According to r²SCAN+rVV10, Bi<sub>2</sub>AsS<sub>2</sub> (C2/m, #12) has an isochoric specific heat at 298 K of 0.212 J/(g K).
According to r²SCAN+rVV10, PbO (Pnma) has an isochoric specific heat at 298 K of 0.200 J/(g K).